Calculated properties

Eu replacing Ba (Eu_Ba) in BaFeNiP2 [Imm2, orthorhombic] (1 in 6) was studied in GGA-PBEsol, where its lattice constant a equals 3.758 Å, its lattice constant b equals 3.757 Å, its lattice constant c equals 12.13 Å, its mean distance from the doped site to its 22 nearest neighbours equals 3.526 Å and its change in volume per atom equals -1.926 %. The (11-20) surface of CsAcS2 [R-3m] (4.4 Å film) was studied in GGA-PBEsol, where its electron affinity equals 1.77 eV.